DFT results

atomic F adsorbed on fluorinated rutile GeO2(110), with 5.6 terminal F and 5.6 bridging F per nm², coverage 0.93 per nm² | RPBE-D3//r2SCAN+rVV10 (remark: not checked against measurements; depends on the slab's thickness) | adsorption energy (negative if bound): -0.15 eV | adsorption energy (against half a free F2 molecule): 0.83 eV
gas-phase dissociative ionization e⁻ + ZrF4(py) → ZrF3(py) + F⁺ + 2 e⁻, py: pyridine | PBE0-D3(BJ)//ωB97X-D3(BJ) (remark: not checked against measurements) | thermochemical threshold energy at 0 K: 23.69 eV
COH* dissociation into OH* and C* on the Al-terminated γ-TiAl(110) surface | r2SCAN+rVV10//rev-vdW-DF2 (remark: not checked against measurements; the slab's lower magnetic state isn't used) | reaction energy (each species adsorbed separately): -1.65 eV
HfZrO4 (Pc), Sb on Hf's site, polar orthorhombic phase, Hf and Zr in alternate (001) planes, charge -2, spin 1/2, about C1 symmetry, nucleus: Zr with 7 O at 2.13 to 2.35 Å, with the most spin | HSE06 hybrid DFT (remark: hardly checked against measurements for such a metal; this charge is never the stable one; a lower, rearranged state exists; much of the isotropic part may be the PAW potential's error; the isotropic part is numerically unsure by about 3 MHz; the orbital term is left out, and may be large; the isotropic part lacks core polarization) | isotropic ⁹¹Zr hyperfine coupling a: 45.1 MHz
H-free amorphous silicon oxycarbide with 9 at.% C (Si42C10O64 model), one Kr atom, at one cell's lowest site, centred 3.46 Å from the nearest atom of the undisturbed glass, closest contacts Kr to O 3.47 Å and Kr to O 3.49 Å | r2SCAN+rVV10 (remark: not checked against measurements; the glass is a bond-switching model) | solution energy (from the free gas, negative if bound): -0.34 eV | zero-point correction to the solution energy: 0.01 eV
Al(CH3)2Cl* + ScBr3* -> Al(CH3)2BrCl* + ScBr2* on Al/Sc-terminated Al3Sc (111) | harmonic transition-state theory on RPBE//rev-vdW-DF2 (remark: a lower path, on which other bonds change too, may exist; only an estimate, as no saddle converged) | log10 of the forward rate constant in s⁻¹ (200 °C, per site at unit coverages): 1.3 | log10 of the forward rate constant in s⁻¹ (300 °C, per site at unit coverages): 3.4 | log10 of the forward rate constant in s⁻¹ (400 °C, per site at unit coverages): 4.9 | log10 of the backward rate constant in s⁻¹ (300 °C, per site at unit coverages): 11.3
(111) surface of iridium with 25% of its fcc hollows occupied by oxygen in a 2×2 superstructure, O atom (bonded to Ru) of intact adsorbed RuO4, surface coverage 0.98 nm⁻² | r2SCAN ΔSCF on r2SCAN+rVV10 geometries (remark: its lab check passed, but had no case like this; a bond of the surface opens) | core-level O 1s binding energy (from the Fermi level, calibrated to one measured line): 529.21 eV
the reaction Al(CH3CH(CH2)CH3)3Cl* + Ni(tmeda)Cl* → Ni(CH3CH(CH2)CH3)(tmeda)Cl* + Al(CH3CH(CH2)CH3)2Cl* on Al/Ni-terminated NiAl(110), tmeda: tetramethylethylenediamine | harmonic transition-state theory on r2SCAN+rVV10//rev-vdW-DF2 (remark: the same calculation in rev-vdW-DF2 missed its lab check on barriers; only an estimate, as no saddle converged; further bonds break past the saddle) | log10 of the forward rate constant in s⁻¹ (200 °C, per site at unit coverages): -9.1 | log10 of the forward rate constant in s⁻¹ (300 °C, per site at unit coverages): -5.1 | log10 of the forward rate constant in s⁻¹ (400 °C, per site at unit coverages): -2.3 | log10 of the backward rate constant in s⁻¹ (300 °C, per site at unit coverages): -3.8
theta-CuGa2 | DFT (PBEsol) | lattice constant a: 2.802 Å | lattice constant c: 5.747 Å; vs measured: a = 2.83, c = 5.839 Å (θ, tetragonal)
rhombohedral LN (No. 161), Ta_i | HSE06 hybrid DFT (remark: this charge state isn't settled) | distance from the Ta atom to its nearest neighbour, O (charge +3): 2.00 Å | distance from the Ta atom to its nearest neighbour, O (charge +1): 2.02 Å
a 4-layer stack of BN in Ab Bc Ab Ba stacking, sites lettered from the bottom, anions in capitals | rev-vdW-DF2 (remark: not checked against measurements) | mean electrostatic potential at layer 2's atoms minus layer 1's (from the bottom): 156.8 mV | mean electrostatic potential at layer 3's atoms minus layer 2's (from the bottom): -132.0 mV | mean electrostatic potential at layer 4's atoms minus layer 3's (from the bottom): -30.6 mV
clean ruthenium (0001) surface, reaction F* + H* → HF (ligand's removal by adsorbed hydrogen; following HF → F* + H*), 1.01 nm² surface cell | transition-state theory on r2SCAN+rVV10 (remark: not checked against measurements) | log10 of the rate constant of crossing the barrier in s⁻¹ (100 °C): -3.3 | log10 of the rate constant of crossing the barrier in s⁻¹ (200 °C): 0.3 | log10 of the rate constant of crossing the barrier in s⁻¹ (300 °C): 2.6 | log10 of the rate constant of crossing the barrier in s⁻¹ (400 °C): 4.3
TaC (Fm-3m), neutral C vacancy, rich limits set by the pure elements or spontaneous vacancies, ignoring other compounds | optB86b-vdW on r2SCAN geometries (remark: not checked against measurements) | formation energy (Ta-rich): 0.00 eV | formation energy (C-rich): 0.60 eV
moly disilicide, step running along the [1-11] direction on the (110) facet, C11b structure, unreconstructed, one layer high, from the vicinal (4 3 -1) surface with terraces 13.7 Å wide, second lowest-energy edge termination in PBEsol at midway chemical potentials, whose least coordinated atom is Si with 5 neighbours, with 1 more Si atom per period than the crystal and its terraces would have | LDA on rescaled PBEsol geometries (remark: such dipoles came out smaller than the few measured ones) | step dipole moment per period (positive if it lowers the work function): -0.512 D
cleavage of the Si–O bond by HF in water for the Si(OH)3-OSiH3 cluster model of SiO2, no further explicit waters, etchant at 1 mol/L, associative path | ωB97M-V/C-PCM//B3LYP-D4 (remark: this method missed its lab check; the change with temperature is unreliable) | log10 of the Eyring rate per bond in s⁻¹ (80 °C, 1 mol/L of etchant): -3.2
an isolated pair of neutral Ne and Zr atoms, lowest electronic state found, relative to the separate atoms | scalar-relativistic r2SCAN (remark: not checked against measurements; r2SCAN's free Zr atom has a configuration that isn't the lowest in CCSD(T)) | interaction energy (2.4 Å apart): 0.195 eV | interaction energy (2.6 Å apart): 0.086 eV | interaction energy (2.8 Å apart): 0.036 eV
homogeneous gas-phase protolytic reaction between AlF3 and H2O2 producing Al(OOH)F2 and HF | ωB97M-V//ωB97X-D3(BJ) (remark: this method missed its lab check on activation energies; the saddle lies below the separated products) | activation enthalpy at 298 K (from separated reactants, singlet path): -5.9 kJ/mol
an isolated pair of neutral H and Mo atoms, lowest electronic state found, relative to the separate atoms | scalar-relativistic ωB97M-V (remark: not checked against measurements) | interaction energy (0.6 Å apart): 63.09 eV | interaction energy (0.7 Å apart): 36.63 eV | interaction energy (0.8 Å apart): 21.56 eV | interaction energy (0.9 Å apart): 12.54 eV | interaction energy (1 Å apart): 6.904 eV | interaction energy (1.1 Å apart): 3.278 eV
Sr3Al2Si2 (No. 71), r²SCAN geometry, a < b < c setting | LAK + Boltzmann transport with a constant mean free path (remark: the same calculation in r2SCAN missed its lab check; a component's sign depends on the scattering that is assumed; so anisotropic that a polycrystal's value can lie far from the mean; numerically unsure, as it hardly conducts in one direction) | ordinary weak-field Hall coefficient at 295 K (negative if electron-like) (field along a): -0.842 ×10⁻¹⁰ m³/C | ordinary weak-field Hall coefficient at 295 K (negative if electron-like) (field along b): 0.795 ×10⁻¹⁰ m³/C | ordinary weak-field Hall coefficient at 295 K (negative if electron-like) (field along c): 3.14 ×10⁻¹⁰ m³/C | ordinary weak-field Hall coefficient at 295 K (negative if electron-like) (averaged over directions): 1.03 ×10⁻¹⁰ m³/C
the aqueous oxidation of the Si-H bond of Si(GeH3)(SiH3)2-H (a cluster model of SiGe) by H2O2, 3 further explicit waters, etchant at 1 mol/L, one-step oxidation | r2SCAN-D4/SMD//B3LYP-D4 (remark: this method missed its lab check; the change with temperature is unreliable; B3LYP-D4 and ωB97M-V disagree, so the saddle may be misplaced) | log10 of the Eyring rate per bond in s⁻¹ (80 °C, 1 mol/L of etchant): -3.3
clean (110) surface of tungsten, Mo(C6H6)2 adsorbed on a full inhibitor layer of aniline (bound by aniline → C6H6N* + ½ H2; 2.0 per nm²), less one molecule per cell,, 1.48 nm² supercell | optB88-vdW//r2SCAN+rVV10 (remark: not checked against measurements; a structure isn't fully relaxed) | molecular adsorption energy (negative if bound): -3.24 eV
α-quartz silicon dioxide (No. 154), P_Si, net spin moment: 1 μB for charge 0, 0 μB for charge -1, metastable defect configuration for charge 0 | DD-r2SCAN (remark: one charge is never the lowest (negative U); one vibration describes it poorly; such barriers missed their lab check, and real ones can be far lower) | classical capture barrier from the configuration-coordinate curves (electron capture at charge 0): 0.21 eV | Marcus capture barrier (electron capture at charge 0): 0.00 eV | Marcus capture barrier (hole capture at charge -1): 1.26 eV
rhombohedral barium titanium oxide (No. 160), La_Ti | DD-RSH-CAM (remark: a lower state may be missing; this method missed its lab check on levels) | emission width at 300 K (electron capture at charge 0): 0.71 eV
GaF3(01-12) at its fivefold site, reaction Ga* + 3 F* + 2 CH4(g) → Ga vacancy + GaF(CH3)2(g) + 2 HF(g) at a top Ga atom (originally bonded to 5 F), 2.01 nm² cell | RPBE//r2SCAN+rVV10 (remark: r2SCAN+rVV10 missed its lab check on which materials etch) | overall reaction energy per atom removed: 3.79 eV